crystal	symmetry	method	bulk modulus B [GPa]
lithium tin hydride LiSnH	P2_1/m	DFT-r2SCAN	24